We ran r²SCAN+U on CoCaTeO$_6$ (C2, no. 5) and found that its mean Ca Bader volume is 12.3 Å³, its mean Co Bader volume is 6.7 Å³, its mean Te Bader volume is 8.5 Å³ and its mean O Bader volume is 13.8 Å³.
When KB$_5$O$_9$H$_2$ (P2$_1$/c, no. 14) is calculated with DFT (r2SCAN), the mean K Bader volume is 21.0 Å³, the mean H Bader volume is 2.1 Å³, the mean B Bader volume is 1.4 Å³ and the mean O Bader volume is 16.3 Å³.
When Fe2Co3Ge (P-3m1) is calculated with DFT (r2SCAN), the mean Fe Bader volume is 10.6 Å³, the mean Co Bader volume is 11.5 Å³ and the mean Ge Bader volume is 13.6 Å³.
We ran DFT (r2SCAN) on CuZn2GaS4 (I-42m) and found that its mean Cu Bader volume is 14.0 Å³, its mean Zn Bader volume is 13.0 Å³, its mean Ga Bader volume is 12.5 Å³ and its mean S Bader volume is 25.0 Å³.
We ran DFT (r2SCAN) on LaK$_3$Sb$_2$O$_6$ (P$\bar{3}$m1, no. 164) and found that its mean K Bader volume is 20.2 Å³, its mean La Bader volume is 18.4 Å³, its mean Sb Bader volume is 27.1 Å³ and its mean O Bader volume is 17.8 Å³.
We ran DFT (r2SCAN) on SmAg2Ge2 (I4/mmm, tetragonal) and found that its mean Sm Bader volume is 19.9 Å³, its mean Ag Bader volume is 19.4 Å³ and its mean Ge Bader volume is 20.6 Å³.
We ran DFT (r2SCAN) on CaAs$_2$O$_6$ (P6$_3$/mcm, no. 193) and found that its mean Ca Bader volume is 12.5 Å³, its mean As Bader volume is 5.8 Å³ and its mean O Bader volume is 13.3 Å³.
We ran r²SCAN+rVV10 on Al$_2$SbAs (P$\bar{4}$m2, no. 115) and found that its mean Al Bader volume is 8.6 Å³, its mean Sb Bader volume is 46.1 Å³ and its mean As Bader volume is 39.9 Å³.
When TiRb$_2$CsF$_7$ (P4/mbm, no. 127) is calculated with DFT (r2SCAN), the mean Cs Bader volume is 34.8 Å³, the mean Rb Bader volume is 25.1 Å³, the mean Ti Bader volume is 6.4 Å³ and the mean F Bader volume is 15.7 Å³.
We ran DFT (r2SCAN) on Ni12Al3Si (P4/mmm) and found that its mean Ni Bader volume is 12.3 Å³, its mean Al Bader volume is 5.0 Å³ and its mean Si Bader volume is 10.7 Å³.
We ran r²SCAN+rVV10 on C$_9$H$_{20}$Cl$_2$N$_2$O$_5$Pt (P$\bar{1}$, no. 2) and found that its mean N Bader volume is 9.5 Å³, its mean H Bader volume is 5.5 Å³, its mean Pt Bader volume is 13.3 Å³, its mean C Bader volume is 7.7 Å³, its mean O Bader volume is 15.6 Å³ and its mean Cl Bader volume is 31.0 Å³.
We ran DFT (r2SCAN) on Mo$_2$Lu$_2$C$_3$ (C2/m, no. 12) and found that its mean Lu Bader volume is 13.7 Å³, its mean Mo Bader volume is 15.9 Å³ and its mean C Bader volume is 12.9 Å³.
We ran r²SCAN+U on orthorhombic lithium manganese(III) oxide and found that its mean Li Bader volume is 3.0 Å³, its mean Mn Bader volume is 7.8 Å³ and its mean O Bader volume is 13.0 Å³.
When CuRh$_6$Ti$_5$ (Immm, no. 71) is calculated with DFT (r2SCAN), the mean Ti Bader volume is 9.2 Å³, the mean Rh Bader volume is 19.0 Å³ and the mean Cu Bader volume is 12.6 Å³.
We ran DFT (r2SCAN) on palladium diselenide (PdSe$_2$) (Pbcn, no. 60) and found that its mean Pd Bader volume is 17.5 Å³ and its mean Se Bader volume is 22.4 Å³.
We ran r²SCAN+rVV10 on BaAu2SnSe4 (Ama2) and found that its mean Ba Bader volume is 28.5 Å³, its mean Au Bader volume is 26.7 Å³, its mean Sn Bader volume is 20.6 Å³ and its mean Se Bader volume is 31.1 Å³.